Simulation summary

- bond-breaking step CH3CH2I* → CH2CH2I* + H* on bromine-precovered molybdenum (110), 5.3 Br nm⁻², simulation cell of 1.12 nm² in the surface plane: harmonic transition-state theory on RPBE//rev-vdW-DF2 (remark: the layer rearranges into a higher form than its reference, and a lower one may exist; any barrier to entering the layer is left out; the saddle is mainly another motion than the bond's breaking; further bonds break past the saddle) decadic logarithm of the reactive sticking coefficient at 300 °C in the absence of blocking by the layer -10.7